First-principles data

compound; space group; case; theory; relative coherence contribution to the lattice thermal conductivity at 300 K (BTE, machine-learned potential) [%]; fraction of the scattering of heat-carrying phonons arising from four-phonon (4ph) processes at 300 K in a Boltzmann transport calculation with a machine learning interatomic potential (MLIP) [%]; Λ50 at 300 K (phonon BTE, MLIP) [nm]
orthorhombic SrAl₂SiO₆; Cmcm, #63; temperature: 300; Boltzmann equation in PET-MAD, on a structure that the potential relaxed and DFT didn't; 4; 3; 21.3